Crystal; Symmetry; System; Theory; Remark; Result
Ba2AgCuSb2; P-6m2; -; MACE-MPA-0 (machine-learned potential); without LO-TO splitting; highest optical phonon frequency at Γ 152 1/cm
HgTl2PbBr4; C2/m; -; GW (G₀W₀@r²SCAN); -; theoretical band gap 3.11 eV
Br2 Ca3 N2 Sr1; Pm, monoclinic; -; PET-OMAD-S (machine-learned potential); -; incompressibility 55 GPa
Ge1 Pd3 Sr2; R-3m, rhombohedral; -; DFT (PBEsol); -; "elastic constant C33 151.4 GPa; elastic constant C44 13.92 GPa; ν (Hill average) 0.357; longitudinal wave velocity of the polycrystalline aggregate 3.976 km/s; S-wave velocity of the polycrystalline material 1.877 km/s; θ_D from elastic constants 232.9 K"
Ca1 Sn2 Te3; P-3m1, trigonal; -; DFT (r2SCAN); -; E_form -0.78 eV/atom
Cd1 Cu2 Ge1 S2 Se2; Fmm2, orthorhombic; -; CAM-B3LYP; -; lowest ω_opt(Γ) (< 0 if imaginary) 61.78 1/cm
InGaS2Se; Cm; +0.75% biaxial strain in the (001) plane; DFT (PBEsol); -; lowest ω_opt(Γ) (< 0 if imaginary) 28.55 1/cm
SnSe2; I-42d; -; vdW-DF2; "doubtful: it relaxed to a cell whose proportions differ from the given one's by over 8%; without LO-TO splitting"; highest optical phonon frequency at Γ 206 1/cm
Ta7Ir; Pm-3; -; DFT (r2SCAN); -; near-Fermi-level density of states (DOS, window half-width ≈ 0.2 eV) 0.794 states/eV per atom
Y6Hg2AlIn3; I4mm; -; PET-MAD-S 1.6 (machine-learned potential); -; E_form -0.59 eV/atom
C1 Mg1 N2; R-3m, rhombohedral; +2% biaxial strain in the (11-20) plane; DFT (PBEsol); without LO-TO splitting; highest optical phonon frequency at Γ 2123 1/cm
Hg1 K1 Li1 S2; I-4m2, tetragonal; -; DFT (LDA); -; direction-averaged hole mass m_h (harmonic mean) 0.323 m_0